First-principles data

When SiH$_{2}$I$_{2}$ on the Ge(100)-(2×1):H surface, one H on every dimer atom (molecular adsorption, coverage 0.78 nm⁻²) is calculated with r2SCAN+rVV10, the net Bader charge on the adsorbate is 0.01 e and the vacuum level shift on adsorption is -0.19 eV.
When CH$_{2}$C(CH$_{2}$)NC on Ni-terminated δ-Ni$_{2}$Si(100), indexed with b < a < c is calculated with rev-vdW-DF2, the net Bader charge on the adsorbate is -0.41 e, the work function change on adsorption (one adsorbate per 1.05 nm²) is -0.25 eV and the highest harmonic wavenumber of the adsorbate is 3132 cm-1.
We ran r2SCAN+rVV10 on SiCl$_{4}$/r-SnO$_{2}$(110) (clean) (molecular adsorption, coverage 0.78 nm⁻²) (remark: at best metastable, as a reacted form is lower in r2SCAN+rVV10) and found that its net Bader charge on the adsorbate is 0.10 e and its vacuum level shift on adsorption is -0.80 eV.
When CH2C(CH2)NCH adsorbed on Si-terminated CoSi2(111) is calculated with rev-vdW-DF2, the net Bader charge on the adsorbate is -1.80 e, the work function change on adsorption (one adsorbate per 1.12 nm²) is -0.70 eV and the highest harmonic wavenumber of the adsorbate is 3153 cm-1.
When adsorbed TiI2 on the Al-terminated γ-TiAl(110) surface is calculated with rev-vdW-DF2, the net Bader charge on the adsorbate is -0.30 e, the work function change on adsorption (one adsorbate per 1.37 nm²) is 0.18 eV and the highest harmonic wavenumber of the adsorbate is 258 cm-1.
When SO2 adsorbed on α-cristobalite SiO2(101) with 4.9 single silanols per nm² (coverage 0.61 per nm², intact) is calculated with r2SCAN+rVV10, the net Bader charge on the adsorbate is -0.03 e and the vacuum level shift on adsorption is -0.26 eV.
When N2H4 adsorbed on Si(111), with one H on each top Si atom (coverage 0.87 per nm², intact) is calculated with r2SCAN+rVV10, the net Bader charge on the adsorbate is 0.01 e and the vacuum level shift on adsorption is -0.38 eV.
When RuO4 adsorbed on fluorinated α-Al2O3(0001), with 15.3 bridging F per nm² (coverage 0.73 per nm², intact) is calculated with r2SCAN+rVV10, the net Bader charge on the adsorbate is 0.01 e and the vacuum level shift on adsorption is 0.01 eV.
When Al(N(CH3)2)Br adsorbed on Al/Sc-terminated Al3Sc(111) is calculated with rev-vdW-DF2, the net Bader charge on the adsorbate is -0.42 e, the work function change on adsorption (one adsorbate per 1.16 nm²) is 0.07 eV and the highest harmonic wavenumber of the adsorbate is 2976 cm-1.
When O2 adsorbed on fluorinated bixbyite In2O3(111), with 3.4 bridging F per nm² (coverage 0.56 per nm², intact) is calculated with r2SCAN+rVV10, the net Bader charge on the adsorbate is -0.01 e, the vacuum level shift on adsorption is -0.08 eV and the magnitude of the adsorbate's Hirshfeld spin moment is 1.95 μB.
We ran rev-vdW-DF2 on CHCCHCCCH on Ru(10$\bar{1}$1) and found that its net Bader charge on the adsorbate is -1.23 e, its work function change on adsorption (one adsorbate per 0.93 nm²) is -0.59 eV and its highest harmonic wavenumber of the adsorbate is 3020 cm-1.
When C2 adsorbed on Ir(211) is calculated with rev-vdW-DF2, the net Bader charge on the adsorbate is -0.67 e, the work function change on adsorption (one adsorbate per 1.09 nm²) is 0.06 eV and the highest harmonic wavenumber of the adsorbate is 1151 cm-1.
We ran r2SCAN+rVV10 on CF$_{3}$COOH/a-Si$_{3}$N$_{4}$ (4.3 NH$_{2}$ nm⁻², 4.3 NH nm⁻²) (molecular adsorption, coverage 0.86 nm⁻²) (remark: one small patch, and a learned potential made the glass; the surface is metastable, as it has a lower form; at best metastable, as a reacted form is lower in r2SCAN+rVV10) and found that its net Bader charge on the adsorbate is -0.13 e and its vacuum level shift on adsorption is 0.77 eV.
When NH$_{2}$ on an otherwise clean W(110) surface (molecular adsorption, coverage 0.88 nm⁻²) is calculated with r2SCAN+rVV10 (remark: at best metastable, as a reacted form is lower in r2SCAN+rVV10), the net Bader charge on the adsorbate is -0.53 e, the work function change on adsorption is -0.39 eV and the magnitude of the adsorbate's Hirshfeld spin moment is 0.00 μB.
When Cp adsorbed on Mo(110) is calculated with rev-vdW-DF2, the net Bader charge on the adsorbate is -0.94 e, the work function change on adsorption (one adsorbate per 1.12 nm²) is -0.65 eV and the highest harmonic wavenumber of the adsorbate is 3119 cm-1.
We ran r2SCAN+rVV10 on hexafluorobutadiene adsorbed on bare β-Ga2O3(010) (coverage 0.73 per nm², intact) (remark: the surface is metastable, as it has a lower form; at best metastable, as a reacted form is lower in r2SCAN+rVV10; a bond of the surface opens) and found that its net Bader charge on the adsorbate is 0.11 e and its vacuum level shift on adsorption is 0.46 eV.
When Nb(CH$_{2}$)(CH$_{3}$) surface species on a NbSi$_{2}$(10$\bar{1}$2) slab with silicon termination is calculated with rev-vdW-DF2, the net Bader charge on the adsorbate is -0.31 e, the work function change on adsorption (one adsorbate per 1.53 nm²) is -0.25 eV and the highest harmonic wavenumber of the adsorbate is 3003 cm-1.
We ran rev-vdW-DF2 on CC(O)CHC(C)O adsorbed on Rh(211) precovered with 5.6 O per nm² (1.07 nm² cell) (remark: the layer rearranges into a higher form than its reference, and a lower one may exist; the search may have missed a lower arrangement of the layer) and found that its net Bader charge on the adsorbate is -1.05 e, its work function change on adsorption is 0.35 eV and its highest harmonic wavenumber of the adsorbate is 3065 cm-1.
We ran r2SCAN+rVV10 on RuCp2 adsorbed on bare Pd(111) (coverage 0.95 per nm², intact) and found that its net Bader charge on the adsorbate is 0.11 e and its work function change on adsorption is -1.24 eV.
When COOH on Co/Si-terminated CoSi(100) is calculated with rev-vdW-DF2, the net Bader charge on the adsorbate is -0.69 e, the work function change on adsorption (one adsorbate per 1.17 nm²) is 0.05 eV and the highest harmonic wavenumber of the adsorbate is 3611 cm-1.
When BC adsorbed on Al/Ir-terminated IrAl(110) is calculated with rev-vdW-DF2, the net Bader charge on the adsorbate is -1.28 e, the work function change on adsorption (one adsorbate per 1.02 nm²) is 0.03 eV and the highest harmonic wavenumber of the adsorbate is 1276 cm-1.
When RuH2 adsorbed on Al-terminated RuAl(100) is calculated with rev-vdW-DF2, the net Bader charge on the adsorbate is -2.28 e, the work function change on adsorption (one adsorbate per 1.07 nm²) is 0.44 eV and the highest harmonic wavenumber of the adsorbate is 1640 cm-1.
We ran rev-vdW-DF2 on AlH$_{2}$(N(CH$_{3}$)$_{3}$) adsorbed on the Cu(111) surface (remark: some starts fell apart, so it may be short-lived) and found that its net Bader charge on the adsorbate is 0.66 e, its work function change on adsorption (one adsorbate per 0.9 nm²) is -1.70 eV and its highest harmonic wavenumber of the adsorbate is 3053 cm-1.
When MoF/t-MoSi$_{2}$(112) (Si-terminated) is calculated with rev-vdW-DF2 (remark: some starts fell apart, so it may be short-lived), the net Bader charge on the adsorbate is 0.04 e, the work function change on adsorption (one adsorbate per 1.24 nm²) is 0.37 eV and the highest harmonic wavenumber of the adsorbate is 609 cm-1.